Calculated properties

With HSE06-D3(BJ)//r²SCAN+rVV10, we obtain for H2 adsorbed on a-HfO₂ at 6.7 OH nm⁻² with surface-bound O-Ru(EtCp)* from the Ru(EtCp)(pyrrolyl) + O-H* ligand-exchange step with pyrrole elimination (lateral cell area: 1.19 nm²) (remark: not checked against measurements; one patch of a glass that a learned potential made) an adsorption energy of the intact molecule, negative when bound of -0.15 eV.